compound	case	functional	remark	surface density that minimises the energy per adsorbed molecule (3.42, 3.9 and 4.55 compared) [molecules/nm²]
bare WC(0001), ending in W	ordered monolayer of the thiol C6H6S (R-SH → RS* + ½ H2, R = phenyl)	rev-vdW-DF2	this kind of calculation missed its lab check; at one density or more, a ring has leant over, and binds through its carbons	3.90